First-principles data

compound & theory & remark & electron Schottky barrier [eV] & hole Schottky barrier [eV] \\
\hline
P6/mmm YSi2(11-20) on Fm-3m K2O(111) & r²SCAN+rVV10 with HSE06 band edges & this method failed a lab check: a barrier's change between two metals on one substrate & 2.53 & 0.68 \\